LuCuO2 (R-3m) / DFT-r2SCAN / me* 0.67 m_e
titanium molybdenum sulfide TiMo2S8 (No. 164) / rev-vdW-DF2 (remark: doubtful: the gap is so narrow that the bands may be inverted) / me* 2.82 m_e
C18H12N2S2 (No. 5) / HSE06+D3(BJ) / me* 2.64 m_e
barium lead oxide Ba3PbO4 (No. 65) / DFT (LDA) / me* 0.64 m_e
C16H12O2 (No. 4) / DFT (LDA) (remark: doubtful) / me* 4.76 m_e
C10H4Br2N4S4 (P21/c), at 1 GPa / r2SCAN+rVV10 / me* 1.60 m_e
In4AlP2Sb3 (C2) / DFT-HSE06 / me* 0.06 m_e
C10H2I2O2S2 (No. 14), at 6 GPa / HSE12 / me* 1.68 m_e
CdBH5 (No. 15), -0.5% biaxial strain in the (001) plane / SOGGA / me* 0.57 m_e
carbon ditelluride (CTe2) (No. 60) / rSCAN (remark: doubtful) / me* 0.69 m_e
lead zinc selenide Pb4ZnSe5 (No. 166) / DFT-r2SCAN / me* 0.21 m_e
ordered Cs0.5Na0.5Br (No. 129) / DFT-r2SCAN / me* 0.37 m_e